First-principles data

AuKRbAs (No. 40) / DFT (LDA) (remark: doubtful) / hole effective mass m<sub>h</sub>* harmonically averaged over directions 1.555 m_0
ordered Si<sub>2</sub>Se<sub>0.5</sub>S<sub>0.5</sub> (No. 2) / BEEF-vdW (remark: doubtful: the gap is so narrow that the bands may be inverted) / hole effective mass m<sub>h</sub>* harmonically averaged over directions 0.341 m_0
HfSHBr (No. 160), two-dimensional structure, 1 layer / GLLB-SC / hole effective mass m<sub>h</sub>* harmonically averaged over directions 0.610 m_0
Pb4O2SBr2 (C2/m), sheet, 2 layers / rVV10 / hole effective mass m<sub>h</sub>* harmonically averaged over directions 1.200 m_0
Cu<sub>3</sub>LiCl<sub>4</sub> (No. 121) / rSCAN / hole effective mass m<sub>h</sub>* harmonically averaged over directions 1.744 m_0 / median of the energy distribution of optical transitions 8.588 eV
AlSc<sub>2</sub>Y<sub>3</sub>N<sub>6</sub> (No. 12) / DFT-r2SCAN / hole effective mass m<sub>h</sub>* harmonically averaged over directions 0.408 m_0
PdPtSn2S8 (P-1) / TASK / hole effective mass m<sub>h</sub>* harmonically averaged over directions 0.712 m_0
ZrHfSe<sub>4</sub>I<sub>4</sub> (No. 1) / BEEF-vdW / hole effective mass m<sub>h</sub>* harmonically averaged over directions 1.394 m_0 / ΔE<sub>mix</sub> vs. P-1 ZrSe<sub>2</sub>I<sub>2</sub> and P-1 HfSe<sub>2</sub>I<sub>2</sub> 0.082 meV/atom
ZnMgGe<sub>2</sub>P<sub>4</sub> (No. 82) / DFT-PBEsol / hole effective mass m<sub>h</sub>* harmonically averaged over directions 0.228 m_0 / VRH shear modulus G 38.67 GPa / E<sub>VRH</sub> 99.11 GPa / elastic stiffness constant C<sub>11</sub> 111.9 GPa / elastic stiffness constant C<sub>12</sub> 56.37 GPa / elastic stiffness constant C<sub>13</sub> 59.24 GPa
ordered Mg<sub>0.5</sub>Zn<sub>0.5</sub>Se (No. 33) / optB88-vdW / hole effective mass m<sub>h</sub>* harmonically averaged over directions 0.408 m_0
SrBa<sub>5</sub>S<sub>6</sub> (No. 12) / DFT-HSE06 / hole effective mass m<sub>h</sub>* harmonically averaged over directions 0.577 m_0
TiZrHfSiO<sub>8</sub> (No. 82) / WC / hole effective mass m<sub>h</sub>* harmonically averaged over directions 2.304 m_0
GaAl<sub>3</sub>Ge<sub>4</sub>Se<sub>4</sub> (No. 6) / TASK / hole effective mass m<sub>h</sub>* harmonically averaged over directions 0.216 m_0
OsK<sub>2</sub>Cs<sub>2</sub>O<sub>4</sub> (No. 12) / DFT-PBEsol (remark: doubtful) / hole effective mass m<sub>h</sub>* harmonically averaged over directions 4.298 m_0
K3LaF6 (C2/m) / HISS+SOC (remark: doubtful) / hole effective mass m<sub>h</sub>* harmonically averaged over directions 6.125 m_0
GaAl<sub>3</sub>InSb<sub>5</sub> (No. 8) / DFT-r2SCAN / hole effective mass m<sub>h</sub>* harmonically averaged over directions 0.163 m_0 / median of the energy distribution of optical transitions 3.686 eV / ΔE<sub>mix</sub> vs. Imm2 InAl<sub>4</sub>Sb<sub>5</sub> and Imm2 InGa<sub>4</sub>Sb<sub>5</sub> 1.374 meV/atom
Ba2SiSe5 (Cm) / MVS / hole effective mass m<sub>h</sub>* harmonically averaged over directions 0.817 m_0
BaRbBr<sub>3</sub> (No. 59) / HSE12s (remark: doubtful) / hole effective mass m<sub>h</sub>* harmonically averaged over directions 2.940 m_0
Al<sub>2</sub>In<sub>2</sub>PSbAs<sub>2</sub> (No. 35) / rSCAN / hole effective mass m<sub>h</sub>* harmonically averaged over directions 0.167 m_0 / ΔE<sub>mix</sub> vs. Cmm2 In<sub>2</sub>Al<sub>2</sub>PAs<sub>3</sub> and Cmm2 In<sub>2</sub>Al<sub>2</sub>PSb<sub>3</sub> 18.83 meV/atom
InGaAl3P5 (Imm2) / optB88-vdW / hole effective mass m<sub>h</sub>* harmonically averaged over directions 0.300 m_0
TlCs<sub>4</sub>Cl<sub>5</sub> (No. 79) / DFT-r2SCAN (remark: doubtful) / hole effective mass m<sub>h</sub>* harmonically averaged over directions 2.238 m_0
Ca<sub>2</sub>TeCl<sub>2</sub> (No. 164) / DFT-r2SCAN (remark: doubtful) / hole effective mass m<sub>h</sub>* harmonically averaged over directions 0.644 m_0
Mo<sub>2</sub>WSe<sub>3</sub>Te<sub>3</sub> (No. 8) / MS0 / hole effective mass m<sub>h</sub>* harmonically averaged over directions 1.254 m_0
Zn<sub>6</sub>Mg<sub>2</sub>Cs<sub>2</sub>As<sub>3</sub>P<sub>3</sub> (No. 5) / DFT-PBEsol / hole effective mass m<sub>h</sub>* harmonically averaged over directions 0.318 m_0 / ΔE<sub>mix</sub> vs. Pmm2 CsMgZn<sub>3</sub>As<sub>3</sub> and Pmm2 CsMgZn<sub>3</sub>P<sub>3</sub> 2.679 meV/atom
Mg2SbAsTe4Br2 (Cm) / AM05 / hole effective mass m<sub>h</sub>* harmonically averaged over directions 0.527 m_0 / ΔE<sub>mix</sub> vs. C2/m MgSbTe<sub>2</sub>Br and C2/m MgAsTe<sub>2</sub>Br 1.866 meV/atom
Ga<sub>3</sub>B<sub>5</sub>In<sub>4</sub>P<sub>8</sub>As<sub>4</sub> (No. 5) / DFT-r2SCAN (remark: doubtful) / hole effective mass m<sub>h</sub>* harmonically averaged over directions 0.441 m_0
ordered ZnTe<sub>0.25</sub>Se<sub>0.75</sub> (No. 166) / HSE06+D3 / hole effective mass m<sub>h</sub>* harmonically averaged over directions 0.405 m_0 / ΔE<sub>mix</sub> vs. R-3m ZnTe and R-3m ZnSe 6.522 meV/atom
Ca2CuAgTe2F2 (P-4m2) / DFT-PBEsol (remark: doubtful) / hole effective mass m<sub>h</sub>* harmonically averaged over directions 0.435 m_0
Na2LiCa6N3Te3 (C2/m) / DFT-r2SCAN / hole effective mass m<sub>h</sub>* harmonically averaged over directions 0.449 m_0 / ΔE<sub>mix</sub> vs. P4/mmm LiCa<sub>2</sub>NTe and P4/mmm NaCa<sub>2</sub>NTe 0.866 meV/atom
CsLiCdO2 (C2/m) / BLYP (remark: doubtful) / hole effective mass m<sub>h</sub>* harmonically averaged over directions 2.915 m_0
InSbS (No. 12) / DFT (LDA) / hole effective mass m<sub>h</sub>* harmonically averaged over directions 0.541 m_0 / VRH shear modulus G 11.06 GPa / E<sub>VRH</sub> 28.16 GPa / polycrystalline Poisson's ratio ν (Hill average) 0.273
Mg4SiGeO8 (P3m1) / DFT-r2SCAN / hole effective mass m<sub>h</sub>* harmonically averaged over directions 3.886 m_0 / VRH shear modulus G 69.88 GPa / E<sub>VRH</sub> 175.9 GPa / ΔE<sub>mix</sub> vs. P-3m1 Mg<sub>2</sub>SiO<sub>4</sub> and P-3m1 Mg<sub>2</sub>GeO<sub>4</sub> 1.206 meV/atom / polycrystalline Poisson's ratio ν (Hill average) 0.259 / polycrystalline longitudinal elastic wave velocity v<sub>l</sub> 7.713 km s⁻¹